First-principles data

| crystal | space group | system | functional | Mn Bader charge [e] | Mn magnetic moment [μB] | relaxation volume ΔV_rel [Å^3] | closest Mn-Si contact [angstrom] | closest Mn-Ti contact [angstrom] |
|---|---|---|---|---|---|---|---|---|
| Ti₃SiC₂ | P6₃/mmc | Mnᵢ center | DFT (r2SCAN) | -0.46 | 2.09 | 10.6 | 2.23 | 2.51 |